DFT results

According to r²SCAN+rVV10, a polar o-phase (Pca21) ZrO₂ (110) film with 8 layers of metal ions and vacuum on both sides (polarization axis c, +3% applied biaxial strain, adsorbate-free) (remark: not checked against measurements; the k-mesh can miss a band edge) has an average ionization potential of the two surfaces of 6.11 eV, an electron affinity averaged over both surfaces of 1.96 eV and a computed band gap Eg (counting any surface states) of 4.15 eV.